First-principles data

Task: estimate the DFT-HSE06 result for barium strontium titanium oxide (BaSr2Ti3O9) in P4/mmm.
Answer: computed band gap 3.31 eV